We ran PBEsol on AlInMgSe<sub>4</sub> (space group I-4) and found that its static ε<sub>r</sub> is 9.

When Hf<sub>2</sub>S<sub>6</sub>Zr (space group Cm) (uniaxially strained by +2% along [100], zero transverse strain) is calculated with PBEsol (remark: doubtful), the static ε<sub>r</sub> is 38.

When HgMgS<sub>5</sub>Zn<sub>3</sub> (space group R3m) is calculated with PBEsol (remark: doubtful), the static ε<sub>r</sub> is 10.

We ran r2SCAN on Na<sub>2</sub>Sc<sub>2</sub>SeTe<sub>3</sub> (space group C2) (lattice fixed to that of Na<sub>2</sub>Ga<sub>2</sub>SeTe<sub>3</sub>) and found that its static ε<sub>r</sub> is 8.

When Bi<sub>2</sub>CaO<sub>6</sub>Pd (space group R3) is calculated with PBEsol (remark: doubtful), the static ε<sub>r</sub> is 34.

We ran PBEsol on Cs2CaCd2S4 (space group C2/m) (+2.4% uniaxial strain along [100]) and found that its static ε<sub>r</sub> is 13.

We ran PBEsol on La2YAlO6 (space group R-3) and found that its static ε<sub>r</sub> is 30.

When Li2InAlSe4 (space group I-4) is calculated with r2SCAN+D3(BJ), the static ε<sub>r</sub> is 8.